According to r²SCAN, a Tm3Pt3Ga8(001) slab (space group Immm, No. 71) has a work function φ of 4.02 eV. According to r²SCAN, IrCuB (space group Fdd2) has an incompressibility of 202 GPa. According to HSE06, TlBa2AlS4 (space group Pnma, No. 62) has a calculated direct band gap of 3.85 eV and a calculated band gap in the presence of spin-orbit coupling of 3.51 eV. According to BEEF-vdW, NbAu2 (space group P6/mmm, No. 191) has a magnetic moment per atom of 0.00 μ_B/atom. According to HSE06, CsCu2NbSe4 (space group Ama2, No. 40) has a calculated bandgap of 2.48 eV. According to r²SCAN, MnFe2Al3 (space group Pmmm, No. 47) has a ρ of 5.21 g/cm³, an energy relative to competing phases of 29 meV/atom, a cohesive energy of 4.14 eV/atom and a total DOS at the Fermi energy of 0.44 per eV per atom. At the r2SCAN+U level, Li4Ni5O12 (space group C2/c, No. 15) shows a modulus of elasticity in shear of 68 GPa and a Young modulus of 174 GPa. According to r2SCAN+D4, the (111) surface of AlMo3Si2(NH)2(OH)N6 (space group Cm) (remark: may be polar) has a surface energy per unit area of 3.11 J/m2.